When the product complex of the gas-phase protolysis Pt(CH2CHCH2)2 + HCl → Pt(CH2CHCH2)Cl + CH3CHCH2 (singlet) is calculated with ωB97X-D3(BJ), the ΔS(298 K, 1 bar) relative to separated reactants is -123.4 J/(mol K) and the total Hirshfeld charge of the reactant 1 fragment is 0.33 e.
We ran rev-vdW-DF2 on the band of the scissor of AsH2 bonded to Ge (one mode per cell) at the reacting site after the step AsH3(g) → AsH2* + H* (at neighbouring atoms of two dimers in one row (bare Ge and bare Ge)) on bare silicon (001) surface with a 2×1 reconstruction (2.4 nm² cell) (remark: not checked against measurements; the product may have lower forms) and found that its integrated IR absorption intensity per cell, polarised along the surface normal is 0.1 km/mol.
We ran r²SCAN with HSE06 band edges + a hydrogenic model with r²SCAN's band mass on La on Zn's site in Zn2SnO4 (space group P4122) (on the 4c site with 4 O neighbours at a mean 1.99 Å, in the growth that favours it most, with chemical potentials relative to the elements of -5.63 eV for La and -0.48 eV for Zn) (remark: not converged with the cell's size; not checked against measurements) and found that its charge-state 0 formation energy (E_F at the VB maximum) is 1.81 eV.
When Al-doped antipolar orthorhombic Pbca Hf0.5Zr0.5O2 with 6.25% Al on the cation sites and 1.56% charge-compensating O vacancies on the O sites (clamped to the polar phase's (111) plane at +3% biaxial strain, in its own lowest orientation, one quasi-random Hf15Zr15Al2O63 cell) is calculated with r²SCAN (remark: not checked against measurements), the energy with respect to the monoclinic-phase film is 51.7 meV per formula unit.
When CH3CH2CH* → CH3CH2C* + H* on the Al-terminated Al3Ta(110) surface is calculated with rev-vdW-DF2, the C-H bond length in the transition state (breaking bond) is 1.74 Å, the magnitude of the TS imaginary frequency with the slab atoms held fixed is 710 cm^-1, the net Bader charge of the adsorbate at the transition state is -2.05 e and the change in forward activation energy on including zero-point energy is -0.15 eV.
When the reaction Ga(CH3)* + F* + Al(CH3)3(g) → Ga(CH3)2* + AlF(CH3)2(g) at the added Ga atom (originally bonded to 6 F) on GaF3(01-12) with a single GaF3 unit added (2.01 nm² cell) is calculated with r²SCAN+rVV10 (remark: not checked against measurements; a state may be metastable), the ΔE_rxn for the ligand-uptake step is -0.83 eV.
We ran r²SCAN+rVV10 on the etch step Cl2(g) → 2 Cl (each on 4 Cu) (Cl2 breaking its Cl-Cl bond) on bare Cu(100) (1.01 nm² cell) (remark: not checked against measurements; no saddle was found) and found that its activation barrier from the start of the path is 0.00 eV.
We ran RPBE ΔSCF on r²SCAN+rVV10 geometries on a surface Ti atom (bonded to 7 Si, and to O of the adsorbate; level with the adsorbate-free surface's top heavy atom) beside reacted O3 (split into 3 × O (on Si and Ti)) on clean (001)-oriented C54 TiSi2 surface (coverage 0.64 per nm²) (remark: its lab check passed, but had no case like this; the thin slab distorts; the surface is metastable, as it has a lower form; its calibration, in a metal, may not carry over; other products may be lower) and found that its Fermi-referenced Ti 2p3/2 XPS binding energy calibrated to a single measured peak is 454.24 eV.
We ran HISS on the V_{O}-V_{O} associate in wurtzite ZnO (space group P63mc, #186) (net spin 1 μB at charge +1 and 0 μB at charge 0) (remark: one charge is never the lowest (negative U); the pair isn't bound at some charges; such barriers missed their lab check, and real ones can be far lower) and found that its Marcus barrier for conduction-band electron capture by the +1 charge state is 0.00 eV and its Marcus barrier for hole capture in charge state 0 is 0.30 eV.
We ran r²SCAN ΔSCF on r²SCAN+rVV10 geometries on an O atom (bonded to H and C) of intact adsorbed acetic acid on bare Co(0001) slab (coverage 1.19 per nm²) and found that its Fermi-referenced O 1s XPS binding energy calibrated to a single measured peak is 533.68 eV.
We ran HSE06 on an O atom (bonded to 2 Si at 1.62 to 1.73 Å with an angle of 153°; 1.7 Å from the defect's centre; at the Si/SiO2 interface at the channel's upper face) at a Si dangling bond (backed by two Si and one O) (charge -1; 0.2 Å into the Si from the Si/SiO2 interface at the channel's upper face) in a stack of Si(001) channel with La-doped HfO2/SiO2 as gate dielectric (remark: one small model of the interface) and found that its oxygen partial atomic charge (IAO scheme, ground state) is -0.89 e.
When an O atom (bonded to 3 Ga; 3.02 Å from the defect) at interstitial H (charge -1; as H on metal; nearest metals Ga at 1.5 Å, Ga at 2.7 Å, Ga at 2.9 Å, Ga at 3.1 Å and Ga at 3.4 Å) in amorphous Ga2O3 is calculated with r²SCAN (remark: not checked against measurements; a learned potential made the glass; usually not the lowest form at this charge; without the cell's charged background, about 0.2 eV higher per unit of positive charge; with the core hole its sign may differ), the O 1s binding energy shift in the initial-state approximation, relative to the O mean in the pristine film is -0.50 eV and the ΔE_B(O 1s, initial state) with respect to the same site in the defect-free cell is -0.06 eV.
When ZrNi2Si2 (zirconium nickel silicide) (space group I4/mmm, #139) ((100) top surface, current in that plane and perpendicular to [010], single crystal with fully diffuse surfaces) is calculated with r²SCAN + a Boltzmann size-effect model (remark: not checked against measurements; its bulk resistivity comes from a calculation that missed its lab check), the square-wire resistivity at 295 K and 5 nm linewidth is 21.5 uOhm cm, the square-wire resistivity at 295 K and 10 nm linewidth is 15.0 uOhm cm and the square-wire resistivity at 295 K and 20 nm linewidth is 11.6 uOhm cm.
When the gas-phase dissociative ionization e⁻ + GaH2Ph → GaHPh⁺ + H + 2 e⁻ is calculated with ωB97M-V//ωB97X-D3(BJ) (remark: not checked against measurements), the thermochemical threshold at 0 K is 9.70 eV.
We ran rev-vdW-DF2 on AlF/RhAl(110), Al/Rh-terminated surface (1.01 nm² cell) (remark: not checked against measurements; the surface itself rearranges; at best metastable in rev-vdW-DF2; lies above a mixture of thinner and denser layers in rev-vdW-DF2) and found that its average adsorption energy per adsorbate at a coverage of 12.9 nm⁻² (negative if bound) is -2.23 eV.
When the reaction N-H* + Ti(NMe2)4 → N-Ti(NMe2)3* + HNMe2 (first ligand exchange) on β-Si3N4(0001) substrate with reactive-site densities of 6.0 NH2/nm² and 6.0 NH/nm² (1.50 nm² cell) is calculated with RPBE//r²SCAN+rVV10 (remark: not checked against measurements), the pre-reaction adsorption energy, negative when bound is 0.59 eV, the reaction energy from separated reactants to separated products is 0.66 eV, the overall reaction energy at the best site found, separated reactants to separated products is 0.72 eV and the E(adsorbed products) − E(separated reactants), before desorption is 2.21 eV.
We ran r²SCAN on Al at the coincidence interface of Mo(110) with Si-terminated 3C-SiC(111) (one solute atom per 0.84 nm², matched at 6:5 surface cells, rotated by 19.5°, SiC strained by 2.3% and 0.2%) (remark: not checked against measurements; an idealized interface, with no sites tried inside the SiC) and found that its solute binding energy at the most stable site relative to a substitutional site in bulk Mo, negative if bound is 0.09 eV.
We ran r²SCAN on a Ga atom (neighbours O at 1.84, 1.87 and 1.89 Å; H at 1.60 Å; nearest metal Zn at 2.72 Å; 1.6 Å from the defect) at interstitial H (charge -1; as H on metal; nearest metals Ga at 1.6 Å, Zn at 1.8 Å, Zn at 2.9 Å, Ga at 3.1 Å and Zn at 3.5 Å) in amorphous InGaZnO4 (remark: such values missed their lab check; a learned potential made the glass; usually not the lowest form at this charge; includes a lasting rearrangement of the glass) and found that its nuclear quadrupole coupling constant C_Q of ⁷¹Ga is 13.3 MHz and its quadrupole asymmetry parameter η is 0.68.
When a Zn atom (bonded to 4 O at 1.93 to 2.01 Å) (the higher in coupling of 2 such) in amorphous phase of In-Ga-Zn-O with 5:1:6 cation stoichiometry (defect-free, quenched sample 1) is calculated with HSE06 on r²SCAN geometries (remark: such values missed their lab check; a learned potential made the glass), the nuclear quadrupole coupling constant C_Q of ⁶⁷Zn is 27.6 MHz.
When He_{i} in bcc Mo (in the lowest form on its migration path) is calculated with r²SCAN (remark: the same calculation in PBEsol missed its lab check), the relaxation volume is 6.2 Å^3.
We ran r²SCAN+rVV10 on hydroxyl-covered MgO(111) with a starting bridging OH coverage of 13.1 nm⁻², after ligand exchange of 1.1 OH per nm² for Cl (0.92 nm² cell) and found that its average Bader charge on added Cl atoms coordinated to 3 Mg is -0.88 e and its mean Cl-Mg bond distance for added Cl coordinated to 3 Mg is 2.621 Å.
We ran HSE06 ΔSCF on r²SCAN+rVV10 geometries on a C atom (in C2H6Al; bonded to 3 H and Al, and to Hf of the surface) of reacted AlMe3 (split into C2H6Al (on Hf and O) and CH3 (on Hf)) on pristine (001) facet of m-HfO2 (coverage 0.95 per nm²) (remark: its lab check passed, but had no case like this; the surface is metastable, as it has a lower form; other products may be lower) and found that its BE(C 1s) relative to E_vac of the surface prior to adsorption (single-line experimental calibration) is 289.12 eV.
When Cr_{Hf} in HfZrO4 (hafnium zirconium oxide) (space group Pc, #7) (an ordered alloy, in its lowest form at each charge) is calculated with DD-r²SCAN (remark: not checked against measurements), the V_rel (q = -1, E_F = VBM) is -1.0 Å^3 and the defect relaxation volume in charge state -1 at E_F = E_CBM is -3.2 Å^3.
We ran RPBE on a 5-atom tungsten nucleus on the clean distorted cubic TaN(100) surface (unreacted with the surface) (remark: the same calculation in r2SCAN+rVV10 missed its lab check; rests on an intact structure that is metastable against reacting with the surface; a soft, vacancy-free slab, unlike the real crystal) and found that its energy of the heaped or upright form less the flat-lying form is -0.91 eV.
We ran rev-vdW-DF2 with HSE06 band edges on Ge_{Sr} in tausonite (TiSrO3) (with the pure elements as reservoirs) (remark: not checked against measurements) and found that its energy of defect formation with the Fermi level at the gap centre is 4.72 eV and its favoured charge state with the Fermi energy at the middle of the band gap is 2 e.
We ran r²SCAN+rVV10 on AlCl3 adsorbed on bare zinc-blende ZnS(110) (coverage 0.82 per nm², intact) and found that its surface deformation energy is 0.52 eV, its distortion energy of the adsorbate, E_dist,ads is 0.82 eV, its interaction energy of the deformed adsorbate and surface is -3.36 eV, its nonlocal correlation contribution to the adsorption energy (dispersion) is -0.36 eV, its ΔZPE_ads is 0.03 eV and its largest harmonic wavenumber of the adsorbed species is 557 cm^-1.
We ran LAK on r²SCAN geometries on an In atom (bonded to 6 O; 3.35 Å from the defect) at interstitial H (charge -1; as a hydroxyl; nearest metals Zn at 2.4 Å, Zn at 2.4 Å, Ga at 3.1 Å, In at 3.4 Å and Ga at 3.4 Å) in amorphous phase of In-Ga-Zn-O with 1:1:4 cation stoichiometry (remark: such values missed their lab check, which had only other elements; a learned potential made the glass; metals trap two of the electrons, and in HSE06 such forms are almost never as stable as charge +1) and found that its C_Q(¹¹⁵In) is -169 MHz.
When C_{i} in α-quartz SiO2 (charge +1, spin 1/2, about C1 symmetry, nucleus: O with 2 Si at 1.58 to 1.64 Å, 3.87 Å from the atom with the most spin) is calculated with HSE06 (remark: a lower, rearranged state exists), the p-orbital spin population in the atom's PAW sphere is 0.021 electrons.
When a single Ru adatom on W(110) with 0.25 ML Ge substituted into the top layer is calculated with r²SCAN+rVV10 (remark: the added element's arrangement is assumed), the nearest-neighbour distance to W at the preferred adsorption site is 2.40 Å, the Δz from the clean surface's topmost atom, at the most stable binding site is 1.38 Å, the QTAIM (Bader) charge at the minimum-energy site is -0.58 e and the adatom local spin magnetic moment, magnitude, by Hirshfeld analysis at the energetically most favorable site is 0.00 Bohr magnetons.
When the reaction B-O + H2O → B-OH + H-O of one molecule with one B-O bond in boron-doped amorphous silica (4 B per 15 Si, Si30B8O72 supercell) (at one 1.37 Å bond picked for a low product, with the attacked B bonded to 3 O, and the leaving O to 2 B at an angle of 130° to the bond) is calculated with r²SCAN on r²SCAN+rVV10 geometries (remark: barely checked against measurements; the glass is a bond-switching model; probably about 0.2 eV too low, to judge by coupled cluster on molecules), the TS energy (relative to the isolated molecule and bare glass) is 0.60 eV and the activation barrier ΔE‡ referenced to the molecule's most stable precursor state at the bond is 0.93 eV.
We ran ωB97M-V/SMD//B3LYP-D4 on Si–H bond cleavage in the silicon cluster model Si(SiH3)F2-H by OH⁻ in aqueous solution (3 further explicit waters, etchant at 1 mol/L, associative path) (remark: this method missed its lab check; no saddle was found, so a constrained structure stands in for it) and found that its electronic energy of TS1 (Si–O bond formation and H transfer) relative to the separated reactants is -18.2 kJ/mol.
We ran r²SCAN on HSE06 geometries on the V_{Ga}-V_{P} associate in zinc-blende GaP (charge +2, spin 1, about Cs symmetry, nucleus: P with 4 Ga at 2.36 to 2.38 Å, 6.61 Å from the atom with the most spin, mean of 2 alike) (remark: the isotropic part lacks core polarization) and found that its ³¹P Fermi contact hyperfine constant is 16.2 MHz and its ³¹P dipolar HFC A_dip (A∥ = A_iso + 2A_dip) is 8.59 MHz.